{"compound": "CsPt₈Si₈", "space_group": "#83", "method": "r2SCAN", "shear modulus of elasticity [GPa]": 57, "modulus of elasticity in tension [GPa]": 150}